We ran MACE-MPA-0 (machine-learned potential) on orthorhombic ZnGeO$_2$ (Cmc2$_1$) (remark: doubtful: it includes the strain energy of another functional's geometry) and found that its heat of formation is -1.23 eV atom⁻¹.

We ran GGA-PBE on rhombohedral Sr$_3$EuSi$_8$ (R32) and found that its density ρ is 3.815 g/cm³, its avg. NN distance r$_{NN}$ is 2.671 Å, its cell parameter a is 9.224 Å, its c-axis length is 11.33 Å and its average distance from the Eu site to its 8 nearest neighbors is 3.252 Å.

We ran LDA on Sc6InN7 (Immm) and found that its calculated minimum direct band gap is 0.334 eV.

We ran MACE-MPA-0 (machine-learned potential) on tetragonal CoAlCu$_2$ (P4mm) and found that its cell volume per atom is 11.9 Å³ per atom.